First-principles data

Calculations on N on O's site next to P on Si's site in ZrSiO4 [I41/amd] (charge -1, spin 1/2, about C1 symmetry, nucleus: Si with 4 O at 1.61 to 1.63 Å, 3.68 Å from the atom with the most spin) with HSE06 (remark: this charge is never the stable one; the isotropic part lacks core polarization) yield a smallest-magnitude principal value of the ²⁹Si hyperfine tensor of 0.14 MHz, an intermediate-magnitude principal value of the ²⁹Si hyperfine tensor of 0.90 MHz and a largest-magnitude principal value of the ²⁹Si hyperfine tensor of -1.26 MHz. With LDA, we obtain for cubic zinc-blende Al0.67Sc0.33N with 8.33% of the cations substituted by Zn and 8.33% by Ti (stress-free, one quasi-random Al24Sc16Ti4Zn4N48 cell) (remark: not checked against measurements) an energy above the wurtzite phase of 104.4 meV per formula unit. Calculations on an O atom (neighbours In at 2.05 Å (which has 5 O), In at 2.08 Å (6 O), In at 2.12 Å (6 O); 3.73 Å from the defect) at an O vacancy (charge 0; the missing O was bonded to 2 In and 1 Ga; nearest metals Ga at 1.1 Å, In at 2.0 Å, In at 3.0 Å, Zn at 3.2 Å and In at 3.6 Å) in non-crystalline InGaZnO4 formed by cooling at 270 kelvin per picosecond with r²SCAN with half a core hole (remark: such values missed their lab check; a learned potential made the glass; includes a lasting rearrangement of the glass) yield an O K-edge absorption onset shift relative to the same atom without the defect of -0.97 eV and an O K-edge XANES centroid shift (same atom, with defect minus without) of -0.13 eV. With HSE06, we obtain for a Si dangling bond (backed by three Si, a centre of the Pb family) with added O near the interface of (001) silicon with a Si4O5N2 overlayer (0.9 Å into the Si from interface 1) (remark: one site in one model; the passivant also bonds to other atoms; its rebonding leaves an atom further out short of a bond) a net spin magnetic moment in charge state -1 of 0.00 Bohr magnetons, a d(O–Si), shortest bond of the O atom, q = -1 of 1.635 Å and a Q(O) from IAO analysis, charge state -1 of -0.94 e. With harmonic transition-state theory on RPBE//rev-vdW-DF2, we obtain for the reaction MoCp2Cl2* + Zn* → MoCp2Cl* + ZnCl* on Mo(110) precovered with 14.3 Zn per nm² (1.75 nm² cell) (remark: the path may rise further; only an estimate, as no saddle converged; may be too fast, as any rise to the separated fragments isn't counted) a log10 k_fwd (s⁻¹ per site, unit coverages) at 200 °C of 9.7, a log10 k_fwd (s⁻¹ per site, unit coverages) at 300 °C of 10.2 and a log10 k_fwd (s⁻¹ per site, unit coverages) at 400 °C of 10.5. With DD-PBE0 on HSE06 geometries, we obtain for Li on Ga's site next to Sc on Ga's site in wurtzite GaN [P63mc] (charge 0, spin 1, about Cs symmetry, nucleus: Sc with 4 N at 2.02 to 2.11 Å, part of the defect, 4.61 Å from the atom with the most spin) a site spin magnetisation (Voronoi-cell integration) of 0.008 electrons. With HSE06 on r²SCAN geometries, we obtain for an O atom (bonded to 2 In and 2 Zn; 2.94 Å from the defect) at interstitial H (charge -1; as H on metal; nearest metals Ga at 1.7 Å, In at 1.9 Å, Zn at 2.8 Å, Zn at 2.9 Å and Zn at 3.2 Å) in non-crystalline In–Ga–Zn oxide with [In]:[Ga]:[Zn] = 1:1:2 (remark: such values missed their lab check; a learned potential made the glass; usually not the lowest form at this charge) a ¹⁷O quadrupolar coupling constant C_Q of -2.57 MHz. Calculations on the pre-reaction complex of the gas-phase ligand exchange InF3 + Ga(CH3)3 → In(CH3)F2 + Ga(CH3)2F (singlet) with ωB97X-D3(BJ) yield a d(Ga–F) for the bond formed by the reaction of 5.09 Å and a Ga-F MBO (bond formed on reaction) of 0.00. With RPBE on rescaled rev-vdW-DF2 geometries, we obtain for Ir substituting for one Ni atom 4.0 Å beneath the (111) surface of ferromagnetic Ni (remark: the same calculation in rev-vdW-DF2 missed its lab check on pure metals) a substitution energy of Ir for Ni relative to solid Ir and ferromagnetic bulk Ni of 0.05 eV. Calculations on the etch step (*N)2Si(OH)2 + H2O(g) + H2O(g) → (*N)Si(OH)3 + *NH + H2O(g) (H2O breaking the Si-N back bond, with a second H2O as the proton's relay; once the site has reacted with 1 H2O; the site also has a dative bond to *NH2) on β-Si3N4(0001) surface with 6.0 OH groups and 6.0 NH groups per nm² (1.50 nm² cell) with rev-vdW-DF2//r²SCAN+rVV10 (remark: not checked against measurements; includes the relief of any strain from the step before; the surface is metastable, as it has a lower form) yield an overall reaction energy (isolated reactants to isolated products) of 0.20 eV and an energy of reaction from infinitely separated reactants to surface-bound products prior to desorption of -0.22 eV. Calculations on the etch step *W + *OH + HBr(g) → *W-Br + H2O(g) (HBr turning OH into H2O; once the site has reacted with 1 HBr) on W(110), with half a layer of O in threefold hollows (2×1) (1.13 nm² cell) with r²SCAN+rVV10 (remark: not checked against measurements; other bonds change too) yield an overall reaction energy, separated reactants to separated products of -0.58 eV, a reaction energy from the separated reactants to the separated products, at the best site found of -0.63 eV, an energy change from the separated reactants to the products as adsorbed, desorption not included of -1.31 eV and an E_des of the gaseous product of 0.73 eV. Calculations on an O atom (neighbours Ga at 1.84 Å (which has 4 O), Ga at 1.95 Å (3 O), Zn at 2.03 Å (4 O), Zn at 2.38 Å (5 O); 3.26 Å from the defect) at an O vacancy (charge 0; the missing O was bonded to 2 Ga and 1 Zn; nearest metals Ga at 1.5 Å, Ga at 1.5 Å, Zn at 2.3 Å, Ga at 2.9 Å and Ga at 3.3 Å) in amorphous Ga-Zn-O with Ga:Zn = 2:1 with r²SCAN ΔSCF (remark: not checked against measurements; a learned potential made the glass) yield an O 1s binding energy relative to the average for oxygen in the defect-free film of -0.13 eV. With optB88-vdW//rev-vdW-DF2, we obtain for adsorbed SiH2Cl2 on the Si-terminated (10-12) surface of TaSi2 at a preadsorbed Si coverage of 11.8 atoms nm⁻² (1.53 nm² cell) (remark: the same calculation in rev-vdW-DF2 missed its lab check on clean surfaces; an adsorbed state may be short-lived; it binds differently on the clean surface) a change in adsorbate binding energy from the clean surface (positive = weakened, negative = strengthened) of 0.16 eV. With HSE06 on r²SCAN geometries, we obtain for a Ga atom (bonded to 5 O; 3.81 Å from the defect) at an O vacancy with one H 4.0 Å away (charge -1; as H on metal; the missing O was bonded to 2 In and 2 Zn; the metals nearest to the vacant site are Ga at 1.6 Å, In at 1.6 Å, Zn at 2.1 Å, Ga at 3.2 Å and Zn at 3.4 Å) in non-crystalline In–Ga–Zn oxide with [In]:[Ga]:[Zn] = 3:1:1 (remark: such values missed their lab check; a learned potential made the glass; it may ionize in a larger cell; metals trap two of the electrons, and in HSE06 such forms are almost never as stable as charge +1) a gallium-71 quadrupolar coupling C_Q of 13.5 MHz. Calculations on the polar Pca2₁ phase of Hf0.5Zr0.5O2 with 3.12 cat.% Zn and compensating vacancies on 1.56% of O sites ((001) film at -2% biaxial strain, one quasi-random Zr16Hf15ZnO63 cell, uniform polarization reversal through the tetragonal structure) with r2SCAN (remark: the same calculation in r2SCAN+rVV10 missed its lab check; real films switch at far lower fields) yield an intrinsic E_c from the steepest slope of the path (forward) of 11.7 MV/cm and a theoretical intrinsic coercivity from the steepest slope of the polarization-reversal path, backward of 10.3 MV/cm. With HSE06, we obtain for the point defect Ag_Ge in germanium-I (at the measured lattice, charge -2, spin 1/2, about Cs symmetry, nucleus: Ge with 4 Ge at 2.44 to 2.46 Å, 2.44 Å from the atom with the most spin, mean of 2 alike) (remark: probably depends on the cell's size; sensitive to the k-mesh) a site spin magnetisation (Voronoi-cell integration) of 0.031 electrons, a N_s↑ − N_s↓ in the atom's PAW sphere of 0.002 electrons, a site-projected net spin of p character (PAW sphere) of 0.011 electrons and a d-projected spin magnetization within the atom's PAW sphere of 0.003 electrons. Calculations on the reaction O-SnMe(NMe2)2* + H2O → O-SnMe(NMe2)(OH)* + HNMe2 (co-reactant's ligand exchange; following O-H* + SnMe(NMe2)3 → O-SnMe(NMe2)2* + HNMe2; the grafted Sn is bonded to one O of the surface) on hydroxylated In2O3 (bixbyite) (111), 3.4 bridging OH/nm^2 (1.78 nm² cell) with transition-state theory on ωB97M-V//r²SCAN+rVV10 (remark: r2SCAN+rVV10 missed its lab check on barriers; the barrier may be largely the molecule's release from another site) yield a common logarithm of the rate constant in s⁻¹ for the adsorbed reactant to cross the barrier at 300 °C of 7.1 and a common logarithm of the rate constant in s⁻¹ for the adsorbed reactant to cross the barrier at 400 °C of 7.9. Calculations on Be/Ti co-substituted wurtzite AlN with cation-site fractions of 4.17% Be and 4.17% Ti (stress-free, one quasi-random Al44Be2Ti2N48 cell) with PBEsol yield a clamped static relative permittivity perpendicular to the c axis of 8.78 and a static dielectric constant along c at fixed strain of 10.68. Calculations on H_i in a-In-Sn-Zn-O (In:Sn:Zn = 3:1:2) (145-atom sample no. 5) with HSE06 + transition-state theory with r²SCAN prefactors (remark: a learned potential made the glass; the activation energy is too high, to judge by measurements on In-Ga-Zn oxides) yield a log D (base 10, D in cm²/s) for the +1 charge state at 100 °C of -17.7, a log D (base 10, D in cm²/s) for the +1 charge state at 200 °C of -14.5, a log D (base 10, D in cm²/s) for the +1 charge state at 300 °C of -12.5 and a log D (base 10, D in cm²/s) for the +1 charge state at 400 °C of -11.1. Calculations on the etch step *TiF + *O + HF(g) + HF(g) → *TiF-F + *O-H + HF(g) (HF splitting its H-F bond over TiF and O, with a second HF as the proton's relay) on fluorinated anatase TiO2(001), with 4.7 terminal F per nm² (1.28 nm² cell) with r²SCAN+rVV10 yield a bond distance of the new Ti–F bond in the final state of 1.77 Å and a bond distance of the new O–H bond in the final state of 0.97 Å. Calculations on a surface O atom (bonded to Si, and to Cu of the adsorbate; 0.4 Å below the adsorbate-free surface's top heavy atom) beside the adsorbed product of the step O-Cu(hfac)* + HCOOH → O-Cu(O2CH)* + Hhfac (earlier: Cu(hfac)2 binds at O-H and loses hfac as Hhfac) on (101) face of alpha-cristobalite SiO2 carrying 4.9 hydroxyls per square nanometre as single silanols (coverage 0.61 per nm²) with PBEsol ΔSCF on r²SCAN+rVV10 geometries (remark: its lab check passed, but had no case like this; the product may have lower forms) yield an E_B(O 1s) (adsorbate-free surface E_vac = 0, calibrated to one experimental line) of 536.31 eV and a XPS chemical shift of O 1s from the substrate component of -1.63 eV. With PBEsol on HSE06 geometries, we obtain for the F_O-Si_Hf complex in hafnium zirconate [Pc, #7] (polar orthorhombic phase, Hf and Zr in alternate (001) planes, charge 0, spin 1/2, on the O site with 2 Hf and 1 Zr at a mean 2.11 Å, about C1 symmetry, nucleus: F with 1 Hf at 2.07 Å and 1 Zr at 2.19 Å, part of the defect, 2.64 Å from the atom with the most spin) (remark: this charge is never the stable one; in a test radical the isotropic part was over 25% off the all-electron value) an isotropic ¹⁹F hyperfine coupling constant of 225 MHz and an anisotropic hf coupling A_aniso of ¹⁹F (A∥ = A_iso + 2A_aniso) of 26.7 MHz. Calculations on the point defect Al_In in wurtzite indium(III) nitride [P6_3mc, #186] (neutral) with HSE06 (partly with r²SCAN force constants) + T-matrix (remark: not checked against measurements) yield a lowest resonant phonon-scattering frequency, sharp or broad, from the scattering phase shifts of 5.1 THz. Calculations on H_i in a-Ga-Sn-Zn-O (Ga:Sn:Zn = 1:2:4) (12 sampled sites that can trap electrons, Fermi level at the conduction band minimum) with HISS (remark: a learned potential made the glass; not checked against measurements) yield a fraction of sites with stable charge state +1 of 67 % and a fraction of sites with stable charge state -1 of 33 %. Calculations on the Hf_Al-Si_Al complex in α-aluminium oxide [R-3c, #167] (charge -2, atom: Si with 3 O at 1.94 Å and 1 Al at 2.37 Å, part of the defect) with HSE06 ΔSCF on r²SCAN geometries (remark: such values missed their lab check; the frozen core may make Si's shifts 10 to 20% too large) yield a Si 2p core-level shift with respect to Si_Al in the +1 charge state of -5.77 eV. Calculations on the reaction CH2N* → HCN* + H* on Al/Cu-terminated η2-CuAl(001) (axes b < c < a) with harmonic transition-state theory on rev-vdW-DF2 (remark: this method missed its lab check on barriers) yield a log10 of the forward rate coefficient in s⁻¹ at 200 °C of 1.4, a log10 of the forward rate coefficient in s⁻¹ at 300 °C of 3.4, a log10 of the forward rate coefficient in s⁻¹ at 400 °C of 4.8 and a log10 of the reverse reaction rate per site in s⁻¹ at unit coverages and 300 °C of 7.4. With RPBE on rescaled r²SCAN geometries, we obtain for one additional Cl atom incorporated in an amorphous TiN matrix (in one cell, at the most stable site, with nearby atoms Ti 2.34, Ti 2.59, Ti 2.66, Ti 2.74, Ti 2.75 Å away, without zero-point energy) (remark: not checked against measurements; the glass itself settled at a site, which makes this unsure; a site's energy may be too low, if the glass itself settled; a most stable site has a host atom moved to another place, and a lower one may have been missed; a learned potential made the glass) a solution energy per atom at the most stable site relative to Cl2 gas of -1.54 eV. Calculations on Ar trapped at a vacancy of C in TiC [Fm-3m] with r2SCAN (remark: not checked against measurements; the lowest interstitial has a host atom off its site, which may take a high barrier to reach) yield a log₁₀ c_v for 50% Ar trapping at 100 °C (c_v in vacancies per host atom) of -53.7, a log₁₀ c_v for 50% Ar trapping at 400 °C (c_v in vacancies per host atom) of -29.3 and a log₁₀ c_v for 50% Ar trapping at 800 °C (c_v in vacancies per host atom) of -17.8. With PBE0-D3(BJ)/SMD//B3LYP-D4, we obtain for the aqueous cleavage of the Si-C bond of SiF3-CH2OH (a cluster model of a low-k film, as made or after a plasma) by acid hydrolysis with H3O⁺ (3 further explicit waters, etchant at 1 mol/L, associative path) (remark: this method missed its lab check; probably too high, as the hydronium must stay beside the bond) a Gibbs free energy barrier at 25 °C (largest rise from the reactants or any preceding minimum) of 161.4 kJ mol⁻¹ and a per-bond log10 TST rate (rate in s⁻¹) for 1 M etchant at T = 25 °C of -15.5. Calculations on a shorted capacitor of wurtzite AlN (0001) between Pt(111) electrodes (8 cation planes thick, fcc Pt strained to fit the film, abrupt single-domain model, with 1/3 H added for each outermost cation at its top interface, at the bottom electrode) with PBEsol on r²SCAN+rVV10 geometries (remark: the same calculation in r2SCAN+rVV10 missed its lab check; an electrode reconstructed; includes any change in the interface's bonding) yield a ferroelectric modulation of the electron barrier height (polarisation away from minus towards the electrode) of 0.03 eV. Calculations on HCOOH* → CHOH* + O* on ethylbenzene-precovered Ru(10-15) (1.8 molecules/nm²) (1.69 nm² cell, PhEt: ethylbenzene) with harmonic transition-state theory on RPBE//rev-vdW-DF2 (remark: any barrier to entering the layer is left out) yield a decadic logarithm of the reactive sticking coefficient at 300 °C in the absence of blocking by the layer of -9.6. Calculations on TiF4 adsorbed on bare monoclinic HfO2(-111) (coverage 0.76 per nm², intact) with RPBE-D3//r²SCAN+rVV10 (remark: not checked against measurements) yield an energy of adsorption, negative when adsorption is favorable of -1.74 eV.